Simulation summary

PET-OMat-S (machine-learned potential) predicts that V₂NdSrO₅ in P4/mmm has a bulk modulus of 135 GPa.

r²SCAN predicts that CuAlTi2O6 in R3 (+2.4% biaxial strain in the (0001) plane) (remark: doubtful) has a mean electronic relative permittivity of 7.918 and a long-wavelength refractive index (mean over directions) of 2.814.

MACE-MPA-0 (machine-learned potential) predicts that CrTi₂N₃ in C2/m has a volume of 9.1 Å³/atom.

PW91+U predicts that Sn₂ZnMgO₆ in R3 has a mean electron effective mass of 0.24 m_e.